First-principles data

Al-substituted polar orthorhombic HfO2 with Al on 12.5% of cation sites and 3.12% of the O sites vacant to compensate it, film orientation (111), -2% biaxial strain, Hf28Al4O62 simulation cell, one quasi-random structure; DFT-LDA (remark: not checked against measurements; a more distorted form of the stress-free polar phase is lower); tr(ε^S)/3 (static, relative) 22.3; out-of-plane static dielectric constant at fixed strain 22.9; ⟨ε∞⟩ 4.96; κ along the long axis a (static, fixed strain) 18.1; static dielectric constant along b at fixed strain 22.8; static dielectric constant along the polar c axis at fixed strain 25.9
amorphous Ta2O5 with 4.7 OH per nm², reaction O-H* + MoO2Cl2 → O-MoO2Cl* + HCl at a full inhibitor layer of bis(dimethylamino)dimethylsilane (bound by SiMe2(NMe2)2 + H* → SiC4H12N* + C2H7N; 3.1 per nm²), 1.27 nm² cell; HSE06-D3(BJ)//r2SCAN+rVV10 (remark: not checked against measurements; one patch of a glass that a learned potential made; the slab has a lower form); energy of the adsorbed products relative to the separated reactants 0.32 eV
adsorbed Co(CO)3(NO) on the clean (001) surface of C54-TiSi2, coverage 0.64 per nm², reacted: split into CoC3O3 (on Si and Ti), N (on Si and Ti) and O (on Si and Ti), 1 Co-N and 1 N-O bonds opened; optB88-vdW (remark: not checked against measurements; the thin slab distorts; the surface is metastable, as it has a lower form; other products may be lower); reactive chemisorption energy, gas-phase reference (negative = exothermic) -7.78 eV
interstitial F at the Σ5 (210)[001] symmetric tilt grain boundary in fluorite NiSi2, one solute atom per 1.30 nm²; DFT (PBEsol) (remark: not checked against measurements; the cut leaves faces that lie above the crystal's plain ones); free-surface minus interface segregation energy per solute atom (Rice-Wang, negative = embrittling), with the solute at its as-cleaved surface site -1.62 eV
the reaction N2H4* + F* → NH2NH* + HF* on Mo/N-terminated β-Mo2N(001); RPBE//rev-vdW-DF2 (remark: not checked against measurements); reaction energy relative to isolated adsorbed species, without coadsorbate interactions 0.87 eV
wurtzite ZnO, vacant O site complexed with a vacant O site, most stable geometry for each charge state; HSE06 hybrid DFT (remark: the pair may not be bound; not checked against measurements); relaxation volume ΔV_rel of the 0 charge state -14.8 Å^3; strain derivative of the formation energy in charge state 0 under tensile biaxial strain in the (001) plane 167 meV/%; strain derivative of the defect formation energy for uniaxial stress along [100] (tensile strain positive), charge state 0, minimum over defect orientations 45 meV/%; rate of change of the formation energy with uniaxial-stress tensile strain along [100], q = 0, highest value over orientations 48 meV/%
aqueous oxidation of the Si-H bond of SiH(SiH3)2-H (a cluster model of silicon) by H2O2 with H3O⁺, 3 extra explicit H2O, preassociated etchant at 1 mol/L, concerted oxidation; ωB97M-V/C-PCM//B3LYP-D4 (remark: this method missed its lab check; probably too high, as this functional overestimates saddles with a long O-O bond); relative Gibbs free energy of the TS (separated reactants = 0, 25 °C, forms Si-O and H-O, breaks Si-H and O-O, transfers 2 H) 140.4 kJ mol⁻¹
second intermediate in the aqueous cleavage of the Ge-Ge bond of GeH(OH)2-GeH3 (a cluster model of germanium) by F⁻, 3 further explicit waters, etchant at 1 mol/L, associative path; at this point: with the bond broken and a new group on the center; ωB97M-V/SMD//B3LYP-D4; IAO atomic charge at the Ge centre 1.54 e; IAO atomic charge on the departing Ge atom -0.37 e; Wiberg bond index of the newly formed Ge–F bond 0.58
neutral Cr atom interacting with a neutral Ag atom in vacuum, for the lowest state found, signed by the polarity of the silver end; scalar-relativistic r2SCAN; dipole moment at a separation of 1.2 Å -0.80 D; dipole moment at a separation of 1.3 Å -0.65 D; dipole moment at a separation of 1.4 Å -0.90 D; dipole moment at a separation of 1.5 Å -1.19 D; dipole moment at a separation of 1.6 Å -1.44 D; dipole moment at a separation of 1.8 Å -1.57 D
wurtzite GaN (P63mc), F on N's site next to a vacancy of Ga, charge +2, spin 3/2, about Cs symmetry, nucleus: Ga with 4 N at 1.93 to 1.94 Å, 1.94 Å from the atom with the most spin, mean of 2 alike; DD-PBE0 on HSE06 geometries (remark: a state with opposed spins is lower; the ground state is unsure); ⁶⁹Ga nuclear quadrupole coupling eQV_zz/h 9.16 MHz; atomic spin population (Voronoi partitioning) -0.001 electrons
MoSi2 (I4/mmm), Re on the Mo site; DFT (PBEsol) (remark: not checked against measurements); formation energy above that of the most favorable Re site, at the Mo-rich extreme where the formation energy of a native defect falls to zero 0.00 eV; formation energy above that of the most favorable Re site, at the Si-rich extreme where the formation energy of a native defect falls to zero 0.00 eV; formation energy relative to the most stable Re site, at the midpoint of the chemical potential range 0.00 eV
an adlayer of CO on Ru(10-15), 1.35 nm² cell; r2SCAN+rVV10//rev-vdW-DF2 (remark: the surface itself rearranges; a forced packing, past saturation); ΔE_ads per adsorbate (mean, 18.5 nm^-2, negative = exothermic) -1.29 eV